Calculations on the HgMg2Se3(101) surface (space group Cc, #9) with r2SCAN+rVV10 yield a surface energy of 0.52 J/m².